Calculated properties

With DFT (PBEsol), we obtain for the band of the bend of OH bonded to Si (the higher in wavenumber of 2 such; one mode per cell) at the reacting site after the step O-H* + SiMe3(OEt) → O-SiMe2(OEt)* + CH4 on low-cristobalite SiO2(101) (single-silanol coverage: 4.9 nm⁻²) (1.6 nm² cell) (remark: not checked against measurements; the product may have lower forms) an I_IR per cell (E ⊥ surface) of 4.5 km/mol.